Calculated properties

bare TiSi₂ (001) substrate (C54 phase), surface Ti atom (bonded to 8 Si, and to Cl of the adsorbate; level with the adsorbate-free surface's top heavy atom; one of 2 alike) beside reacted TaCl5 (split into Cl4Ta (on Si and Ti) and Cl (on Ti)), surface coverage 0.64 nm⁻² / r2SCAN ΔSCF on r2SCAN+rVV10 geometries (remark: its lab check passed, but had no case like this; the thin slab distorts; the surface is metastable, as it has a lower form; other products may be lower) / Ti 2p3/2 core-level shift with respect to the substrate line: 0.61 eV / initial-state contribution to the Ti 2p3/2 core-level shift relative to the substrate peak: 0.95 eV / Ti 2p3/2 final-state shift vs. the substrate line: -0.34 eV
clean TiN(100) slab, surface Ti atom (bonded to H and 5 N; 0.1 Å above the adsorbate-free surface's top heavy atom) beside adsorbed atomic H, surface coverage 0.86 nm⁻² / r2SCAN ΔSCF on r2SCAN+rVV10 geometries (remark: its lab check passed, but had no case like this) / Ti 2p3/2 core-level shift with respect to the substrate line: 0.28 eV / initial-state contribution to the Ti 2p3/2 core-level shift relative to the substrate peak: 0.22 eV / Ti 2p3/2 final-state shift vs. the substrate line: 0.06 eV
hydroxylated anatase TiO2(001), with 4.7 terminal OH per nm², surface Ti atom (bonded to 5 O; 1.7 Å below the surface's top heavy atom; one of 9 alike) / PBEsol ΔSCF on r2SCAN+rVV10 geometries (remark: the real surface's full reconstruction is left out; less sure for a transition metal in a compound) / Ti 2p3/2 core-level shift with respect to the substrate line: -0.24 eV